Computed values

Q: What does DFT-r2SCAN give for calcium rhodium zinc antimonide (Ca$_2$Rh$_4$ZnSb$_3$) (space group P$\bar{4}$m2, #115)?
A: The mean Bader charge on calcium atoms is 1.44 e, the mean Bader charge on rhodium atoms is -0.82 e, the mean Bader charge on zinc atoms is 0.28 e and the mean Bader charge on antimony atoms is 0.04 e.

Task: estimate the r²SCAN+rVV10 result for C10H6Cu2N4 (space group C2/c).
Answer: ΔH$_f$ 0.14 eV/atom

Q: What does DFT-r2SCAN give for CaNd2S2F4 (space group I4/mmm)?
A: The cell volume per atom is 16.5 Å³ per atom.

Task: estimate the DFT-r2SCAN result for neptunium rhodium silicide (NpRh$_2$Si$_2$) (space group I4/mmm, #139).
Answer: number of electrons in occupied 3p states per Si atom 2.7 and centroid of the occupied Si 3p PDOS (E$_F$ = 0) -3.87 eV